Simulation summary

Calculations on TaSiC₂ (space group P-4m2, tetragonal) with PBE yield a formation energy of 0.18 eV per atom.
With PBEsol, we obtain for MoCoCu₂ (space group P4mm, tetragonal) a formation energy of 0.14 eV per atom.
Calculations on HfTaC₂ (space group P4/nmm, tetragonal) with MACE-MPA-0 (machine-learned potential) yield a formation energy of -0.86 eV per atom.
With PET-OMat-S (machine-learned potential), we obtain for Ti3NbN4 (space group Pm-3m) a formation energy of -1.55 eV per atom.
With PBEsol, we obtain for vanadous chloride (space group Fm-3m, cubic) a formation energy of -0.77 eV per atom. In the lab, VCl2 (hexagonal, P-3m1) shows a formation enthalpy of -443 kJ/mol.
Calculations on NaCl-type scandium monobismuthide with PBEsol yield a formation energy of -0.73 eV per atom.
With PET-MAD-S 1.6 (machine-learned potential), we obtain for ordered W₀.₅Mo₀.₅Si₂ (space group Cmmm, orthorhombic) a formation energy of -0.39 eV per atom.
With LDA, we obtain for Hf₂ZrC₃ (space group P-3m1, trigonal) a formation energy of -1.00 eV per atom.
With PBEsol, we obtain for NbSiC₂ (space group P-4m2, tetragonal) a formation energy of 0.08 eV per atom.
Calculations on TiMo (space group Pm-3m, cubic) with PBE yield a formation energy of -0.04 eV per atom.
With r2SCAN, we obtain for TiNbTaAl₅ (space group P4/mmm, tetragonal) a formation energy of -0.39 eV per atom.
With PBEsol, we obtain for calcium thioaluminate (space group I-4, tetragonal) a formation energy of -1.39 eV per atom.
Calculations on Be₅Co (space group F-43m, cubic) with r2SCAN (remark: doubtful: it includes the strain energy of another functional's geometry) yield a formation energy of -0.15 eV per atom.
Calculations on InAl2P2As (space group I-4m2) with rSCAN (remark: doubtful: it includes the strain energy of another functional's geometry) yield a formation energy of -0.59 eV per atom.
Calculations on Mg₃PbSe₄ (space group Pm-3m, cubic) with LDA yield a formation energy of -0.99 eV per atom.
Calculations on ordered In₀.₅Sc₀.₅N (space group R3m, rhombohedral) with LDA yield a formation energy of -1.10 eV per atom.